Calculated properties

Crystal & Symmetry & System & Theory & Remark & Formation energy [eV] \\
\hline
Ca4SnP & P4/mmm & neutral Ca-on-Sn antisite, 24-atom cell, from the pure elements & GGA-PBEsol & - & 5.1 \\
TaWSe$_3$Te & P$\bar{6}$m2 & neutral tantalum vacancy (V$_{Ta}$), 36-atom cell, from the pure elements & HSE & doubtful: it includes the strain energy of another functional's geometry & 3.3 \\
AuCuIn$_2$Sn$_4$ & P3m1 & neutral indium-on-gold antisite (In$_{Au}$), 32-atom cell, from the pure elements & SG4 & doubtful: it includes the strain energy of another functional's geometry & 0.6 \\
In$_4$Al$_3$P$_5$Sb$_2$ & Cm & neutral aluminum vacancy (V$_{Al}$) (site 3 of 3), 42-atom cell, from the pure elements & GGA-PBEsol & doubtful & 2.8 \\
AuCu$_3$Zn$_4$ & P4/mmm & neutral gold vacancy (V$_{Au}$), 32-atom cell, from the pure elements & GGA-PBEsol & - & 1.2 \\
ordered Cd$_{0.375}$Zn$_{0.625}$S$_{0.625}$Se$_{0.375}$ & P1 & neutral selenium vacancy (V$_{Se}$) (next to 4 Zn), 32-atom cell, from the pure elements & r2SCAN+D3(BJ) & doubtful: it includes the strain energy of another functional's geometry & 4.3 \\
argyrodite Li$_6$PO$_5$Cl & - & neutral chlorine interstitial (Cl$_{i}$), 52-atom cell, from the pure elements & r2SCAN+D3(BJ) & - & 6.7 \\
La2Pd3CuAl4 & P-4m2 & neutral Cu-on-Pd antisite (5-fold site), 30-atom cell, from the pure elements & GGA-PBEsol & - & 1.2 \\
MoRu$_4$Al$_3$ & P4/mmm & neutral aluminum vacancy (V$_{Al}$) (site 1 of 3), 32-atom cell, from the pure elements & OFR2 & doubtful: it includes the strain energy of another functional's geometry & 4.1 \\
Tl$_3$CoCl$_5$ & I4/mcm & neutral thallium interstitial (Tl$_{i}$), 36-atom cell, from the pure elements & PET-OMat-S (machine-learned potential) & - & 0.1 \\
BaMg2Sb2 & C2/c & neutral O interstitial, 40-atom cell, from the pure elements & HSE & doubtful: it includes the strain energy of another functional's geometry & -2.5 \\
KInW$_2$O$_8$ & P$\bar{3}$m1 & neutral interstitial helium (He$_{i}$), 36-atom cell, from the pure elements & HSE & - & 0.1 \\
Mg$_2$MnRh$_3$ & P4/mmm & neutral manganese-on-rhodium antisite (Mn$_{Rh}$) (8-fold site), 24-atom cell, from the pure elements & r²SCAN & - & 0.7 \\
In$_5$AlAs$_6$ & C2 & neutral indium vacancy (V$_{In}$) (site 1 of 5), 36-atom cell, from the pure elements & HSE & doubtful: it includes the strain energy of another functional's geometry & 4.4 \\
SrUSe$_2$O$_8$ & P$\bar{1}$ & neutral oxygen vacancy (V$_{O}$) (site 2 of 8), 24-atom cell, from the pure elements & GGA-PBEsol & - & 4.1 \\
Sc8P3S4 & C2/m & neutral Sc vacancy (next to 1 P and 4 S), 30-atom cell, from the pure elements & HSE & doubtful: it includes the strain energy of another functional's geometry & 1.9 \\